Computed values

When Cu2MgTiS4 in I-42m is calculated with r2SCAN, the volume is 19.6 Å3/atom.
We ran r2SCAN on La3YIn in Cmcm and found that its single-crystal elastic constant C11 is 54.5 GPa, its single-crystal elastic constant C12 is 31.5 GPa, its single-crystal elastic constant C13 is 22.4 GPa, its single-crystal elastic constant C22 is 53.5 GPa, its single-crystal elastic constant C23 is 21.1 GPa and its single-crystal elastic constant C33 is 59.3 GPa.
We ran r2SCAN on BaAu8Bi3 in P3m1 and found that its interband imaginary permittivity ε″ at 3 eV is 13 and its interband imaginary permittivity ε″ at 5 eV is 6.3.
We ran r2SCAN+rVV10 on C11H19NO5 in P21 and found that its n(N 2p) per atom summed over filled states is 3.5 and its occupied N 2p band center relative to the valence band maximum is -4.72 eV.